DFT results

revTPSS run on SnSi2O6 [C2] finished: me* = 0.58 m_0
PBEsol run on AgZn₂GaO₄ [P2/m] finished: me* = 0.42 m_0